HfZrO4 (Pc), Rh on Hf's site, polar orthorhombic phase, Hf and Zr in alternate (001) planes, charge -2, spin 1/2, about C1 symmetry, nucleus: Zr with 7 O at 1.96 to 2.29 Å, 3.49 Å from the atom with the most spin | r²SCAN on HSE06 geometries (remark: hardly checked against measurements for such a metal; the isotropic part is numerically unsure by about 3 MHz; the isotropic part lacks core polarization; in a test radical the isotropic part was over 25% off the all-electron value) | isotropic hyperfine parameter a for zirconium-91 1.47 MHz
m-ZrO2, N_{O}-N_{O} associate, charge +1, spin 1/2, on the O site with 3 Zr at a mean 2.09 Å and the O site with 3 Zr at a mean 2.09 Å, about C1 symmetry, nucleus: Zr with 6 O at 2.06 to 2.29 Å and 1 N at 2.21 Å, 2.21 Å from the atom with the most spin | HSE06 (remark: the isotropic part is numerically unsure by about 3 MHz; the isotropic part lacks core polarization) | isotropic hyperfine parameter a for zirconium-91 4.83 MHz